First-principles data

Σ5 (310)[001] symmetric tilt grain boundary in diamond-cubic Ge by r2SCAN => d_min(Ge-Ge) 2.42 Å